DFT results

InGa2N3 [Cm] was studied in DFT-PBEsol, where its shortest center-to-vertex distance in the In coordination polyhedron equals 2.090 Å and its first-shell In bond distance (max.) equals 2.146 Å.